Ag₂GaAlTe₄ [I4̄2m, No. 121], temperature: 600, bands: hse06, carriers: electrons, doping: 19 / strained cells' stresses (r2SCAN+rVV10) / input longitudinal modulus for the AMSET calculation 71 GPa
Hg₄As₃P₅ [P1, No. 1], temperature: 600, bands: hse06, carriers: holes, doping: 19 / strained cells' stresses (r2SCAN+rVV10) / input longitudinal modulus for the AMSET calculation 94 GPa
Na2SrCaHg2Bi2 [I-42d], temperature: 300, bands: hse06, carriers: holes, doping: 19 / strained cells' stresses (r2SCAN+rVV10) / input longitudinal modulus for the AMSET calculation 59 GPa
IrGaSi [Aea2, No. 41], temperature: 900, bands: hse06, carriers: electrons, doping: 19 / strained cells' stresses (r2SCAN) / input longitudinal modulus for the AMSET calculation 311 GPa
PbCu₂O₂ [C2/c, No. 15], temperature: 600, bands: hse06, carriers: holes, doping: 19 / strained cells' stresses (r2SCAN+U) / input longitudinal modulus for the AMSET calculation 83 GPa
NaYSnTe₃ [Imm2, No. 44], temperature: 600, bands: hse06, carriers: holes, doping: 19 / strained cells' stresses (r2SCAN+rVV10) / input longitudinal modulus for the AMSET calculation 67 GPa
LaOSe [Cmce, No. 64], temperature: 900, bands: hse06, carriers: electrons, doping: 19 / strained cells' stresses (r2SCAN) / input longitudinal modulus for the AMSET calculation 143 GPa
BaCu2GeSe4 [P3121] / strained cells' stresses (r2SCAN+rVV10) / input longitudinal modulus for the AMSET calculation 90 GPa
In₃AsSe₆ [P1̄, No. 2] / strained cells' stresses (r2SCAN+rVV10) / input longitudinal modulus for the AMSET calculation 41 GPa
CdTe2 [Pa-3], temperature: 900, bands: hse06, carriers: electrons, doping: 19 / strained cells' stresses (r2SCAN+rVV10) / input longitudinal modulus for the AMSET calculation 71 GPa
sulvanite-type Cu₃TaTe₄, temperature: 600, bands: hse06, carriers: electrons, doping: 19 / strained cells' stresses (r2SCAN+rVV10) / input longitudinal modulus for the AMSET calculation 72 GPa
BePo [P6₃mc, No. 186], temperature: 300, bands: hse06, carriers: holes, doping: 19 / strained cells' stresses (r2SCAN) / input longitudinal modulus for the AMSET calculation 96 GPa